Relaxed structures from a DFT study of interstitial F at the Ga core of the Lomer edge dislocation in GaAs (F-43m)

They can include metastable forms and reference structures, such as a clean host or a free molecule. Learned potentials proposed many of the starting structures, and made any amorphous part.

The defect in the dipole's cell (As280FGa280, charge +2), relaxed in r2SCAN:
561
Lattice="19.9079 -20.1493 -2.0116 19.9108 20.1493 1.9971 0 0 16.0337" pbc="T T T"
Ga 19.938 -18.002 -0.007
As 22.032 -16.558 -0.008
As 18.066 -16.506 -0.008
Ga 24.436 -12.284 -0.01
Ga 20.445 -12.249 -0.009
Ga 16.551 -12.138 -0.008
Ga 12.634 -11.973 -0.006
As 26.514 -10.887 -0.011
As 18.537 -10.751 -0.008
As 22.458 -10.813 -0.01
As 10.616 -10.668 -0.005
As 14.642 -10.673 -0.008
Ga 8.605 -6.691 -0.002
Ga 12.621 -6.691 -0.007
Ga 16.518 -6.565 -0.008
Ga 20.388 -6.481 -0.009
Ga 24.391 -6.472 -0.01
Ga 28.474 -6.381 -0.011
Ga 32.578 -6.381 -0.011
As 10.614 -5.405 -0.004
As 6.713 -5.225 -0.003
As 14.516 -5.224 -0.006
As 18.374 -5.04 -0.008
As 22.333 -5.029 -0.009
As 26.365 -4.976 -0.01
As 34.686 -4.976 -0.012
As 30.526 -4.855 -0.011
Ga 8.883 -1.357 -0.003
Ga 12.341 -1.359 -0.002
Ga 5.414 -0.825 -0.002
Ga 15.81 -0.825 -0.006
Ga 1.485 -0.747 -0.001
Ga 19.745 -0.747 -0.007
Ga 23.754 -0.699 -0.008
Ga 37.298 -0.698 -0.014
Ga 27.831 -0.62 -0.01
Ga 33.222 -0.619 -0.012
F 10.613 -0.518 -0.002
As 19.541 -19.401 1.997
Ga 18.29 -15.092 1.996
Ga 22.255 -15.137 1.997
As 20.326 -13.668 1.996
As 24.343 -13.735 1.996
As 16.476 -13.512 1.997
Ga 18.543 -9.36 1.996
Ga 22.466 -9.369 1.994
Ga 26.507 -9.396 1.994
Ga 10.615 -9.329 1.999
Ga 14.639 -9.333 1.998
As 8.601 -8.018 2.006
As 12.631 -8.018 2.002
As 16.588 -7.931 1.997
As 20.482 -7.901 1.996
As 24.472 -7.931 1.994
As 28.515 -7.878 1.994
Ga 10.611 -4.065 1.972
Ga 6.799 -3.879 2.012
Ga 14.425 -3.879 2.007
Ga 18.19 -3.635 2
Ga 22.152 -3.6 1.997
Ga 26.234 -3.522 1.995
Ga 34.819 -3.522 1.993
Ga 30.527 -3.363 1.994
As 5.086 -2.22 2.009
As 16.141 -2.219 2.006
As 20.071 -2.15 2
As 24.074 -2.117 1.996
As 36.977 -2.117 1.991
As 28.231 -2.021 1.995
As 32.821 -2.021 1.992
Ga 8.166 1.916 2.021
Ga 13.059 1.915 2.021
Ga 4.037 2.103 2.007
Ga 17.192 2.101 2.005
Ga 21.202 2.146 1.999
Ga 25.137 2.208 1.997
Ga 35.917 2.209 1.99
Ga 28.794 2.687 1.994
Ga 32.259 2.687 1.993
As 10.615 3.098 1.997
As 6.23 3.475 2.006
As 14.999 3.472 2.008
As 19.108 3.588 2.003
As 23.076 3.642 1.999
As 26.773 3.94 1.995
As 34.28 3.941 1.991
As 30.526 4.285 1.993
Ga 8.602 7.718 2.001
Ga 12.631 7.717 2.001
Ga 16.705 7.863 2.001
Ga 20.696 7.898 2
Ga 24.59 8.01 1.997
Ga 28.509 8.176 1.994
As 10.617 9.24 2.001
As 14.627 9.261 2
As 18.683 9.333 2
As 22.604 9.396 1.998
As 26.501 9.475 1.996
Ga 24.622 13.583 1.997
Ga 16.753 13.676 2
Ga 20.754 13.667 1.998
As 18.809 15.12 1.998
As 22.766 15.107 1.997
As 8.782 -2.556 2.064
As 12.443 -2.557 2.066
Ga 19.944 -18.001 4
As 22.039 -16.563 3.999
As 18.069 -16.507 4
Ga 24.435 -12.283 4
Ga 20.445 -12.247 4
Ga 16.551 -12.138 4.002
Ga 12.633 -11.973 4.003
As 26.515 -10.887 3.998
As 22.457 -10.812 3.999
As 10.616 -10.667 4.005
As 14.642 -10.674 4.003
As 18.536 -10.75 4.001
Ga 8.623 -6.672 4.005
Ga 12.603 -6.672 4.001
Ga 16.518 -6.567 4.003
Ga 20.387 -6.48 4.001
Ga 24.391 -6.472 3.999
Ga 28.474 -6.381 3.998
Ga 32.579 -6.381 3.997
As 10.614 -5.359 4.003
As 6.71 -5.23 4.015
As 14.518 -5.23 4.011
As 18.373 -5.04 4.004
As 22.332 -5.029 4.001
As 26.365 -4.976 3.999
As 34.686 -4.976 3.997
As 30.526 -4.856 3.998
Ga 9.394 -1.205 4.035
Ga 11.828 -1.206 4.037
Ga 5.524 -0.825 4.012
Ga 15.701 -0.824 4.008
Ga 1.521 -0.744 4.008
Ga 19.709 -0.744 4.002
Ga 23.742 -0.699 4
Ga 37.311 -0.698 3.995
Ga 27.828 -0.62 3.999
Ga 33.226 -0.619 3.996
As 7.724 0.529 4.012
As 13.502 0.527 4.013
As 3.659 0.698 4.008
As 17.57 0.697 4.005
As 21.599 0.748 4.003
As 25.631 0.821 4.001
As 35.422 0.823 3.994
As 29.284 1.35 3.998
As 31.769 1.35 3.997
Ga 10.615 4.633 4.004
Ga 6.399 4.918 4.009
Ga 14.83 4.916 4.01
Ga 18.885 5.01 4.007
Ga 22.852 5.055 4.004
Ga 26.68 5.311 4
Ga 34.373 5.311 3.996
Ga 30.527 5.583 3.997
As 8.582 6.21 4.005
As 12.649 6.21 4.005
As 16.796 6.411 4.008
As 20.815 6.478 4.006
As 24.666 6.636 4.002
As 28.518 6.844 3.999
As 32.536 6.845 3.996
Ga 10.617 10.745 4.005
Ga 14.636 10.752 4.005
Ga 18.676 10.778 4.005
Ga 22.598 10.788 4.002
Ga 26.502 10.816 4.002
As 16.67 12.217 4.004
As 20.659 12.247 4.003
As 24.553 12.217 4.001
As 12.628 12.271 4.005
Ga 18.991 16.549 4.003
Ga 22.949 16.513 4.005
As 21.07 17.999 4.003
As 19.545 -19.401 6.004
Ga 18.292 -15.093 6.004
Ga 22.258 -15.14 6.003
As 20.329 -13.671 6.002
As 24.347 -13.739 6.002
As 16.477 -13.513 6.006
Ga 18.541 -9.359 6.005
Ga 22.465 -9.368 6.003
Ga 26.507 -9.396 6.003
Ga 10.615 -9.325 6.008
Ga 14.634 -9.327 6.004
As 8.605 -8.01 6.01
As 12.627 -8.01 6.006
As 16.587 -7.93 6.008
As 20.481 -7.9 6.005
As 24.472 -7.931 6.003
As 28.515 -7.878 6.002
Ga 10.609 -4.029 6.011
Ga 6.828 -3.857 6.012
Ga 14.395 -3.857 6.007
Ga 18.176 -3.627 6.006
Ga 22.145 -3.597 6.004
Ga 26.231 -3.521 6.003
Ga 34.822 -3.521 6.001
Ga 30.527 -3.363 6.002
As 8.785 -2.514 6.012
As 12.439 -2.515 6.015
As 5.102 -2.214 6.015
As 16.124 -2.213 6.011
As 20.061 -2.147 6.007
As 24.069 -2.116 6.005
As 36.982 -2.116 5.999
As 28.229 -2.021 6.003
As 32.824 -2.021 6.001
Ga 8.181 1.918 6.015
Ga 13.044 1.916 6.015
Ga 4.048 2.102 6.012
Ga 17.181 2.1 6.009
Ga 21.196 2.147 6.007
Ga 25.134 2.208 6.005
Ga 35.92 2.209 5.998
Ga 28.794 2.687 6.002
Ga 32.26 2.687 6.001
As 10.614 3.105 6.009
As 6.236 3.468 6.009
As 14.992 3.465 6.01
As 19.101 3.584 6.009
As 23.073 3.64 6.008
As 26.772 3.939 6.003
As 34.281 3.939 6
As 30.526 4.285 6.001
Ga 8.603 7.718 6.009
Ga 12.63 7.717 6.009
Ga 16.705 7.865 6.011
Ga 20.697 7.9 6.009
Ga 24.59 8.01 6.007
Ga 28.51 8.176 6.003
As 10.617 9.241 6.009
As 14.627 9.261 6.009
As 18.683 9.334 6.01
As 22.605 9.398 6.007
As 26.501 9.475 6.007
Ga 24.622 13.581 6.008
Ga 16.753 13.676 6.009
Ga 20.754 13.668 6.008
As 18.809 15.12 6.008
As 22.767 15.107 6.009
Ga 19.944 -18.001 8.008
As 22.039 -16.563 8.006
As 18.07 -16.508 8.008
Ga 24.436 -12.284 8.005
Ga 20.445 -12.249 8.006
Ga 16.549 -12.136 8.008
Ga 12.633 -11.972 8.011
As 26.515 -10.887 8.006
As 18.537 -10.751 8.008
As 22.458 -10.813 8.006
As 10.616 -10.666 8.012
As 14.64 -10.671 8.009
Ga 8.623 -6.67 8.015
Ga 12.603 -6.671 8.01
Ga 16.508 -6.559 8.009
Ga 20.383 -6.478 8.008
Ga 24.389 -6.471 8.007
Ga 28.473 -6.38 8.006
Ga 32.579 -6.381 8.006
As 10.615 -5.363 8.013
As 6.719 -5.22 8.014
As 14.51 -5.219 8.01
As 18.368 -5.037 8.01
As 22.329 -5.027 8.008
As 26.364 -4.975 8.007
As 34.688 -4.976 8.005
As 30.526 -4.855 8.006
Ga 9.393 -1.232 8.014
Ga 11.828 -1.233 8.015
Ga 5.539 -0.817 8.015
Ga 15.685 -0.817 8.012
Ga 1.527 -0.742 8.016
Ga 19.702 -0.742 8.01
Ga 23.738 -0.698 8.009
Ga 37.314 -0.697 8.003
Ga 27.826 -0.619 8.007
Ga 33.228 -0.619 8.004
As 7.74 0.528 8.013
As 13.486 0.526 8.015
As 3.665 0.698 8.015
As 17.563 0.696 8.012
As 21.595 0.747 8.01
As 25.629 0.821 8.009
As 35.424 0.823 8.002
As 29.283 1.35 8.006
As 31.77 1.35 8.005
Ga 10.615 4.637 8.014
Ga 6.403 4.912 8.013
Ga 14.827 4.91 8.014
Ga 18.882 5.007 8.013
Ga 22.85 5.055 8.012
Ga 26.68 5.311 8.008
Ga 34.374 5.311 8.004
Ga 30.527 5.583 8.005
As 8.582 6.211 8.013
As 12.65 6.21 8.014
As 16.792 6.408 8.014
As 20.813 6.476 8.013
As 24.665 6.635 8.01
As 28.518 6.844 8.007
As 32.536 6.844 8.004
Ga 10.618 10.745 8.014
Ga 14.636 10.752 8.013
Ga 18.678 10.779 8.013
Ga 22.6 10.789 8.012
Ga 26.507 10.822 8.009
As 16.67 12.217 8.013
As 20.66 12.247 8.012
As 24.555 12.217 8.012
As 12.628 12.271 8.013
Ga 22.962 16.521 8.011
Ga 18.997 16.552 8.011
As 21.079 18.002 8.01
As 19.542 -19.401 10.012
Ga 18.29 -15.092 10.011
Ga 22.255 -15.137 10.009
As 20.327 -13.669 10.01
As 24.344 -13.736 10.009
As 16.476 -13.512 10.012
Ga 18.543 -9.36 10.011
Ga 22.465 -9.37 10.01
Ga 26.506 -9.396 10.01
Ga 10.615 -9.325 10.016
Ga 14.634 -9.328 10.013
As 8.604 -8.011 10.019
As 12.627 -8.011 10.015
As 16.588 -7.932 10.01
As 20.482 -7.901 10.011
As 24.472 -7.931 10.011
As 28.515 -7.878 10.01
Ga 10.61 -4.029 10.015
Ga 6.828 -3.858 10.018
Ga 14.395 -3.858 10.013
Ga 18.176 -3.627 10.012
Ga 22.145 -3.597 10.012
Ga 26.231 -3.521 10.011
Ga 34.822 -3.521 10.009
Ga 30.527 -3.362 10.01
As 8.784 -2.516 10.012
As 12.44 -2.517 10.016
As 5.103 -2.214 10.016
As 16.123 -2.213 10.012
As 20.06 -2.147 10.013
As 24.068 -2.116 10.012
As 36.982 -2.116 10.007
As 28.229 -2.021 10.011
As 32.824 -2.021 10.009
Ga 8.181 1.918 10.012
Ga 13.044 1.917 10.012
Ga 4.048 2.101 10.018
Ga 17.181 2.1 10.015
Ga 21.196 2.147 10.014
Ga 25.134 2.208 10.013
Ga 35.92 2.209 10.006
Ga 28.794 2.686 10.01
Ga 32.26 2.687 10.009
As 10.615 3.105 10.018
As 6.237 3.468 10.018
As 14.993 3.465 10.019
As 19.101 3.584 10.017
As 23.072 3.64 10.015
As 26.772 3.939 10.011
As 34.281 3.939 10.008
As 30.527 4.284 10.009
Ga 8.603 7.718 10.018
Ga 12.63 7.717 10.018
Ga 16.705 7.864 10.016
Ga 20.696 7.899 10.016
Ga 24.593 8.012 10.013
Ga 28.51 8.177 10.011
As 10.617 9.24 10.018
As 14.627 9.261 10.017
As 18.683 9.333 10.017
As 22.605 9.396 10.014
As 26.503 9.478 10.013
Ga 24.631 13.589 10.014
Ga 16.755 13.678 10.017
Ga 20.759 13.67 10.016
As 18.813 15.121 10.015
As 22.772 15.11 10.014
Ga 19.938 -18.002 12.016
As 22.032 -16.559 12.013
As 18.066 -16.506 12.015
Ga 24.436 -12.285 12.015
Ga 20.445 -12.249 12.015
Ga 16.552 -12.139 12.016
Ga 12.633 -11.973 12.019
As 26.514 -10.887 12.015
As 18.537 -10.751 12.016
As 22.458 -10.814 12.015
As 10.616 -10.666 12.019
As 14.642 -10.675 12.015
Ga 8.623 -6.672 12.023
Ga 12.603 -6.672 12.019
Ga 16.518 -6.569 12.014
Ga 20.387 -6.481 12.015
Ga 24.391 -6.472 12.015
Ga 28.474 -6.381 12.014
Ga 32.579 -6.381 12.014
As 10.615 -5.359 12.023
As 6.709 -5.231 12.014
As 14.519 -5.231 12.01
As 18.373 -5.04 12.014
As 22.332 -5.029 12.015
As 26.365 -4.976 12.015
As 34.686 -4.976 12.013
As 30.526 -4.856 12.014
Ga 9.395 -1.206 11.99
Ga 11.827 -1.206 11.991
Ga 5.525 -0.825 12.018
Ga 15.699 -0.824 12.015
Ga 1.522 -0.744 12.023
Ga 19.708 -0.744 12.018
Ga 23.741 -0.698 12.017
Ga 37.311 -0.698 12.011
Ga 27.827 -0.619 12.015
Ga 33.226 -0.619 12.013
As 7.726 0.529 12.014
As 13.5 0.527 12.015
As 3.66 0.697 12.021
As 17.569 0.696 12.019
As 21.598 0.747 12.018
As 25.631 0.821 12.017
As 35.422 0.823 12.01
As 29.284 1.35 12.014
As 31.77 1.35 12.013
Ga 10.616 4.633 12.024
Ga 6.4 4.918 12.018
Ga 14.83 4.916 12.019
Ga 18.885 5.01 12.019
Ga 22.852 5.055 12.018
Ga 26.681 5.311 12.015
Ga 34.373 5.311 12.011
Ga 30.527 5.583 12.013
As 8.582 6.21 12.022
As 12.649 6.21 12.022
As 16.796 6.411 12.021
As 20.815 6.477 12.02
As 24.666 6.636 12.016
As 28.518 6.844 12.015
As 32.536 6.845 12.012
Ga 10.618 10.745 12.022
Ga 14.636 10.752 12.021
Ga 18.677 10.778 12.021
Ga 22.599 10.788 12.018
Ga 26.507 10.821 12.018
As 16.67 12.217 12.02
As 20.659 12.246 12.018
As 24.554 12.216 12.015
As 12.628 12.271 12.021
Ga 22.963 16.522 12.017
Ga 18.998 16.552 12.019
As 21.08 18.002 12.016
As 19.518 -19.397 14.021
Ga 18.291 -15.093 14.02
Ga 22.256 -15.139 14.02
As 20.327 -13.67 14.019
As 24.346 -13.739 14.019
As 16.477 -13.513 14.022
Ga 18.543 -9.36 14.021
Ga 22.466 -9.37 14.019
Ga 26.507 -9.396 14.019
Ga 10.615 -9.329 14.025
Ga 14.639 -9.333 14.019
As 8.601 -8.018 14.023
As 12.631 -8.018 14.019
As 16.588 -7.931 14.021
As 20.482 -7.901 14.02
As 24.472 -7.931 14.019
As 28.515 -7.878 14.019
Ga 6.801 -3.88 14.017
Ga 14.424 -3.88 14.012
Ga 18.189 -3.635 14.018
Ga 22.151 -3.6 14.019
Ga 26.234 -3.522 14.019
Ga 34.82 -3.522 14.017
Ga 30.527 -3.363 14.018
As 8.783 -2.556 13.962
As 12.442 -2.557 13.964
As 5.087 -2.22 14.02
As 16.14 -2.219 14.017
As 20.07 -2.15 14.02
As 24.073 -2.117 14.02
As 36.977 -2.117 14.015
As 28.231 -2.021 14.019
As 32.822 -2.021 14.017
Ga 8.167 1.914 14.007
Ga 13.058 1.914 14.007
Ga 4.038 2.102 14.023
Ga 17.191 2.101 14.02
Ga 21.202 2.146 14.022
Ga 25.137 2.208 14.022
Ga 35.917 2.209 14.014
Ga 28.794 2.687 14.018
Ga 32.259 2.687 14.017
As 10.614 3.097 14.03
As 6.231 3.475 14.021
As 14.998 3.471 14.023
As 19.107 3.588 14.023
As 23.076 3.642 14.023
As 26.773 3.94 14.019
As 34.28 3.94 14.016
As 30.527 4.285 14.018
Ga 8.602 7.718 14.025
Ga 12.631 7.718 14.025
Ga 16.704 7.863 14.026
Ga 20.696 7.899 14.025
Ga 24.59 8.01 14.021
Ga 28.51 8.176 14.019
As 10.617 9.24 14.026
As 14.627 9.261 14.026
As 18.683 9.333 14.026
As 22.605 9.397 14.023
As 26.501 9.474 14.019
Ga 24.621 13.58 14.019
Ga 16.753 13.676 14.024
Ga 20.754 13.668 14.022
As 18.81 15.12 14.022
As 22.767 15.107 14.018
Ga 10.611 -4.065 14.054
As 7.553 0.6 16.03
As 13.672 0.599 16.032
As 3.59 0.716 16.031
As 17.638 0.715 16.029
As 21.622 0.752 16.027
As 25.639 0.823 16.026
As 35.414 0.824 16.019
As 29.284 1.351 16.023
As 31.769 1.351 16.022
Ga 10.615 4.635 16.03
Ga 6.403 4.913 16.031
Ga 14.827 4.911 16.031
Ga 18.884 5.008 16.029
Ga 22.851 5.055 16.028
Ga 26.68 5.311 16.024
Ga 34.374 5.311 16.02
Ga 30.527 5.583 16.022
As 8.582 6.21 16.03
As 12.649 6.21 16.03
As 16.794 6.408 16.031
As 20.814 6.476 16.029
As 24.666 6.636 16.026
As 28.518 6.844 16.023
As 32.536 6.845 16.02
Ga 10.618 10.745 16.03
Ga 14.636 10.752 16.03
Ga 18.676 10.778 16.029
Ga 22.598 10.788 16.028
Ga 26.502 10.816 16.023
As 16.67 12.217 16.029
As 20.659 12.247 16.027
As 24.553 12.217 16.026
As 12.628 12.271 16.03
Ga 18.991 16.549 16.026
Ga 22.95 16.513 16.023
As 21.07 17.999 16.023
